First-principles data

crystal	space group	system	theory	remark	result	experiment
V2FeB2	P4/mbm, tetragonal	u: 6.6, double counting: fixed, bands: r2scan, kelvin: 600	r2SCAN+DMFT at 600 K with U = 6.6 eV and a fixed double counting	-	spectral weight on magnetic ions normalised to the total at the poorer edge of the DMFT energy gap, assigned 0 if there is no gap or a broad band sets it 0.00 %	-
SnVO2	Pc	-	r2SCAN+U+rVV10	the magnetic order is undecided	maximum local magnetic moment 1.50 μ_B; volume magnetization μ0M 0.00 T; absolute spin polarisation at the Fermi level 0.00 %; E(lowest non-FM order) − E(FM) -5 meV per magnetic atom	-
MoNiP	P-62m, hexagonal	-	r2SCAN	-	theoretical band gap 0.00 eV	band gap = 0 eV (Fe2P type, a metal, no gap)
Ti2VTeSe4	P-1, triclinic	-	r2SCAN+rVV10	-	cell volume per atom 21.9 Å^3/atom	-
La5Cr5O14	C2	-	r2SCAN+U	-	cell volume per atom 12.2 Å^3/atom	-
KSiON	Ima2, orthorhombic	-	r2SCAN	-	E_f -1.82 eV atom⁻¹	-
FeCoAl2	P4/mmm, tetragonal	-	r2SCAN	-	cell volume per atom 11.9 Å^3/atom	-
HgInSbTe	Cmmm, orthorhombic	-	r2SCAN+rVV10	-	magnetic moment 0.00 Bohr magnetons per atom	-
La3Au4	R-3, rhombohedral	-	r2SCAN	-	shear elastic modulus 21 GPa; E-modulus 57 GPa	-
K2Ba2Cu5Ti5F36	P-1, triclinic	-	r2SCAN+U	-	cell volume per atom 17.2 Å^3/atom	-
Ca2Ag2SiO5	C2, monoclinic	-	r2SCAN	-	calculated density 4.35 g/cm3; E_compound − E_competing phases 53 meV/atom; cohesive energy 5.20 eV atom⁻¹	-
TiMn2Rh	Fm-3m, cubic	-	r2SCAN	-	maximum local magnetic moment 3.43 μ_B; volume magnetization μ0M 1.19 T; absolute spin polarisation at the Fermi level 54 %; E(lowest non-FM order) − E(FM) 53 meV per magnetic atom	-
NiAlTaO6	P6322	-	r2SCAN+U	-	E_f -2.30 eV atom⁻¹	-
Si2Sb2Te	P3m1, trigonal	-	r2SCAN+rVV10	-	calculated density 5.09 g/cm3; E_compound − E_competing phases 87 meV/atom; cohesive energy 3.50 eV atom⁻¹; N(EF) 0.10 per eV per atom	-
Rb4NaGeO3(NH)(NH2)	P-1, triclinic	-	G₀W₀@r2SCAN	-	theoretical smallest vertical QP gap minus fundamental QP gap (G₀W₀ without e–h interaction) 0.00 eV	-
SiTeSe	C2/c, monoclinic	-	r2SCAN+rVV10	-	E_f -0.29 eV atom⁻¹	-
CaFeCuAs2	I-4m2, tetragonal	-	r2SCAN	-	maximum local magnetic moment 2.95 μ_B; volume magnetization μ0M 0.00 T; absolute spin polarisation at the Fermi level 0.00 %; E(lowest non-FM order) − E(FM) -272.8 meV per magnetic atom	-
Cr2SiO4	Fddd, orthorhombic	-	HSE06	-	theoretical band gap 3.94 eV	-
FePd2Cd	P4/mmm, tetragonal	-	r2SCAN	-	theoretical band gap 0.00 eV	-
NbPdZn2	P4/mmm, tetragonal	-	r2SCAN	the magnetic order is undecided	volume magnetization μ0M 0.00 T; absolute spin polarisation at the Fermi level 0.00 %	-
LuFe6Co4Si2	Immm, orthorhombic	-	r2SCAN	-	E_f -0.26 eV atom⁻¹	-
CaAuAs	P6_3/mmc, hexagonal	-	r2SCAN+rVV10	-	calculated density 7.86 g/cm3; cohesive energy 4.01 eV atom⁻¹; N(EF) 0.028 per eV per atom	-
InSbSe3	P2_1/m, monoclinic	-	r2SCAN+rVV10	-	cell volume per atom 26.4 Å^3/atom	-
Ni2Pt3	Immm	-	r2SCAN	-	shear elastic modulus 93 GPa; E-modulus 246 GPa	-